crystal; symmetry; system; method; remark; result
ZnSe; P42/mnm, No. 136; ε_biax = +1.5% in the (100) plane; MACE-MPA-0 (machine-learned potential); -; "E_strained − E_unstrained 2.141 meV atom⁻¹; average in-plane normal stress (+ tensile, − compressive) 1.042 GPa"
L21 TaCo2Al; -; ε_biax = -1% in the (110) plane; EAM (force field); -; "E_strained − E_unstrained 1.701 meV atom⁻¹; average in-plane normal stress (+ tensile, − compressive) -2.056 GPa"
Sn2WMoS8; P3m1, No. 156; uniaxial [1-100] strain of -1.5%, laterally clamped; r2SCAN+D3(BJ); -; "E_strained − E_unstrained 3.016 meV atom⁻¹; uniaxial stress σ (positive in tension) -3.093 GPa"
C4H20B4Cl2N2O6; P-1, No. 2; +2.4% axial strain in the [010] direction; rVV10; -; "E_strained − E_unstrained 0.389 meV atom⁻¹; uniaxial stress σ (positive in tension) 0.565 GPa"
Cs5AuO2Te; P4/mmm, No. 123; -0.75% axial strain in the [001] direction; SevenNet-l3i5 (machine-learned potential); -; "E_strained − E_unstrained 0.203 meV atom⁻¹; uniaxial stress σ (positive in tension) -0.221 GPa"
BiAs7S12; Pm, No. 6; ε_biax = -0.8% in the (010) plane; PET-OMAD-S+D3(BJ) (machine-learned potential); -; "E_strained − E_unstrained 0.462 meV atom⁻¹; average in-plane normal stress (+ tensile, − compressive) -0.508 GPa"
Zr3PtS6Se2; P3m1, No. 156; ε_biax = -1.5% in the (0001) plane; MACE-MPA-0+D3(BJ) (machine-learned potential); -; "E_strained − E_unstrained 5.098 meV atom⁻¹; average in-plane normal stress (+ tensile, − compressive) -2.547 GPa"
GaAl4P2As3; R3m; +1.8% shear strain between [11-20] and [0001]; GFN1-xTB (tight binding); -; "E_strained − E_unstrained 0.595 meV atom⁻¹; shear stress component 0.486 GPa"
RhAgP2O8; C2/m, No. 12; ε_biax = +2% in the (001) plane; PBEsol; doubtful; "E_strained − E_unstrained 4.661 meV atom⁻¹; average in-plane normal stress (+ tensile, − compressive) 3.436 GPa"
Pb2AlNbO6; Fm-3m, No. 225; +1.2% axial strain in the [110] direction; SevenNet-0+D3(BJ) (machine-learned potential); -; "E_strained − E_unstrained 1.166 meV atom⁻¹; uniaxial stress σ (positive in tension) 2.525 GPa"
In5GaAlP7; R3m, No. 160; under biaxial strain of +2.4% in the (0001) plane, other dimensions fixed; PET-OMat-S (machine-learned potential); -; "E_strained − E_unstrained 12.85 meV atom⁻¹; average in-plane normal stress (+ tensile, − compressive) 3.290 GPa"
Sn5S2Se2Te; R3m, No. 160; ε_biax = +0.8% in the (10-10) plane; GAM; -; "E_strained − E_unstrained 0.331 meV atom⁻¹; average in-plane normal stress (+ tensile, − compressive) 0.192 GPa"